Computed values

When the CrW<sub>2</sub>(001) surface (Cmcm, no. 63) (6.5 Å film) is calculated with r²SCAN, the mean density of states in a window of roughly ±0.2 eV centred on E<sub>F</sub> is 0.924 states/eV per atom.
When the Al<sub>6</sub>Fe<sub>5</sub>(001) surface (Immm, no. 71) (11.8 Å film) is calculated with GGA-PBEsol, the mean density of states in a window of roughly ±0.2 eV centred on E<sub>F</sub> is 0.801 states/eV per atom, the electron spin polarization in an energy window around E<sub>F</sub> is -40.75 % and the largest local spin magnetic moment μ<sub>spin</sub> is 1.987 μB.
We ran HISS on FeMg<sub>4</sub>Rh<sub>5</sub> (P4/mmm, no. 123) and found that its mean density of states in a window of roughly ±0.2 eV centred on E<sub>F</sub> is 0.250 states/eV per atom, its electron spin polarization in an energy window around E<sub>F</sub> is 3.84 % and its largest local spin magnetic moment μ<sub>spin</sub> is 3.738 μB.
When the Au<sub>2</sub>IrZn<sub>5</sub>(100) surface (I4/mmm, no. 139) (4.0 Å film) is calculated with HSE06, the mean density of states in a window of roughly ±0.2 eV centred on E<sub>F</sub> is 0.283 states/eV per atom.
When the InRh<sub>2</sub>Ta<sub>2</sub>(001) surface (I4/mmm, no. 139) (8.4 Å film) is calculated with HISS, the mean density of states in a window of roughly ±0.2 eV centred on E<sub>F</sub> is 0.803 states/eV per atom.
When the Cu<sub>4</sub>NiPd(101) surface (P4/mmm, no. 123) (10.2 Å film) is calculated with HSE06, the mean density of states in a window of roughly ±0.2 eV centred on E<sub>F</sub> is 0.306 states/eV per atom.
We ran r²SCAN on zirconium carbosulfide MAX phase (P6<sub>3</sub>/mmc, no. 194) and found that its mean density of states in a window of roughly ±0.2 eV centred on E<sub>F</sub> is 0.215 states/eV per atom.
We ran r²SCAN on FeMn<sub>4</sub>Ni<sub>5</sub> (C2/m, no. 12) and found that its mean density of states in a window of roughly ±0.2 eV centred on E<sub>F</sub> is 0.742 states/eV per atom, its electron spin polarization in an energy window around E<sub>F</sub> is -59.27 % and its largest local spin magnetic moment μ<sub>spin</sub> is 3.860 μB.